With r2SCAN+U, we obtain for cubic Mn₃B₇O₁₃Cl an electron density of states mass of 1.3 m_e, an effective density of conduction states at 300 K of 3.6e+19 per cm³, a distance to the next conduction band of its spin of 0.36 eV, a hole mass of 32 m_e, a hole density of states mass of 19 m_e and an effective density of valence states at 300 K of 2.1e+21 per cm³.